{"formula": "amorphous SiO2 with 4.1 OH per 100 Å² of surface", "case": "reaction O-H* + HfCl4 → O-HfCl3* + HCl at a full inhibitor layer of dichlorodimethylsilane (bound by SiMe2Cl2 + H* → SiC2H6Cl* + HCl; 2.8 per nm²), less one molecule per cell,, A = 1.45 nm², P = 10 Pa", "xc": "transition-state theory on ωB97M-V//r2SCAN+rVV10", "remark": "not checked against measurements; one patch of a glass that a learned potential made; the slab has a lower form; with estimated vibrations", "common logarithm of the net per-site reaction rate in s⁻¹ at 150 °C, competition from other reactions ignored": 2.3, "common logarithm of the net per-site reaction rate in s⁻¹ at 250 °C, competition from other reactions ignored": 1.8, "common logarithm of the net per-site reaction rate in s⁻¹ at 350 °C, competition from other reactions ignored": 1.4}
{"formula": "a-Si3N4 with 4.3 NH2/nm² and 4.3 NH/nm²", "case": "reaction N-H* + MoO2Cl2 → N-MoO2Cl* + HCl at a full inhibitor layer of butylamine (bound by BuNH2 → C4H11N*; 1.7 per nm²), A = 1.16 nm², P = 10 Pa", "xc": "transition-state theory on r2SCAN+rVV10", "remark": "not checked against measurements; an unconfirmed saddle; its edge-sharing tetrahedra may be unusually reactive; one patch of a glass that a learned potential made; the separated products may be too high; the slab has a lower form; with estimated vibrations", "common logarithm of the net per-site reaction rate in s⁻¹ at 250 °C, competition from other reactions ignored": 0.9, "common logarithm of the net per-site reaction rate in s⁻¹ at 400 °C, competition from other reactions ignored": 3.6, "common logarithm of the net per-site reaction rate in s⁻¹ at 550 °C, competition from other reactions ignored": 3.6}